Compound	Case	Functional	Remark	Result
adsorbate-free α-quartz SiO2(0001) slab capped by siloxane linkages	reaction H2 → H* + H* (dissociative adsorption), 1.44 nm² cell	r²SCAN+rVV10	another bond may react more easily; may be largely strain	length of the new hydrogen–oxygen bond in the reaction product 0.96 Å; length of the new hydrogen–silicon bond in the reaction product 1.45 Å
bare wurtzite ZnO(10-10)	reaction H2 → H* + H* (dissociative adsorption), 1.34 nm² cell	r²SCAN+rVV10	a product with both H on O may be much lower	length of the new hydrogen–oxygen bond in the reaction product 0.98 Å; length of the new hydrogen–zinc bond in the reaction product 1.57 Å